{"formula": "gaseous H3PO4⁺", "case": "doublet, cation of: phosphoric acid", "xc": "ωB97X-D3(BJ)", "Hirshfeld spin population on the P atom": 0.05, "Hirshfeld spin population on the O atom that bears no H": 0.85}